Task: estimate the AM05 result for a Pb₂SnSe₂Te(010) slab (#44) (film thickness 6.2 Å).
Answer: E_vac − E_VBM 4.20 eV

Task: estimate the DFT (LDA) result for a Ge(001) slab (#96) (H-passivated thin film, t = 7.1 Å).
Answer: E_vac − E_VBM 4.83 eV

Task: estimate the optB88-vdW result for a GeSi₅(112̄0) slab (#156) (H-passivated thin film, t = 7.8 Å).
Answer: E_vac − E_VBM 4.97 eV

Task: estimate the DFT-PBEsol result for a hexagonal GaN(112̄0) slab (film thickness 8.0 Å).
Answer: E_vac − E_VBM 5.89 eV
Experimentally, GaN (P63mc) has an ionisation energy of 7.5 eV (p-type; sum of electron affinity and band gap).

Task: estimate the HSE06@PBE result for the (11-20) surface of akimotoite (MgSiO3) (R-3) (4.7 Å film).
Answer: E_vac − E_VBM 7.98 eV

Task: estimate the r2SCAN+rVV10 result for a 2H-CuInO₂(112̄0) slab (#194) (film thickness 6.7 Å).
Answer: E_vac − E_VBM 4.66 eV

Q: What does DFT-PBEsol give for a LiCaN(010) slab (#62) (film thickness 3.6 Å)?
A: The E_vac − E_VBM is 2.40 eV.

Task: estimate the DFT-PBEsol result for the (11-20) surface of YAlO3 (R-3c) (7.9 Å film).
Answer: E_vac − E_VBM 6.50 eV

Task: estimate the DFT-PBEsol result for a Ge₅SSe₂Te₂(112̄0) slab (#160) (film thickness 6.0 Å).
Answer: E_vac − E_VBM 4.84 eV

Task: estimate the HSE06@PBE result for a sheet of 2H-MoTe2 (P63/mmc) (4 layers).
Answer: E_vac − E_VBM 4.87 eV
In experiments on MoTe2 (P63/mmc), the ionisation energy is 4.9 eV ((0001) face, photoemission).

Task: estimate the DFT-PBE result for a (10-10) film of Sc2GaN3 (about 8 Å thick ({211} on the underlying cubic axes)).
Answer: E_vac − E_VBM 4.20 eV

Q: What does DFT-r2SCAN give for a TaNbAsP(010) slab (#44) (film thickness 3.4 Å)?
A: The E_vac − E_VBM is 4.99 eV.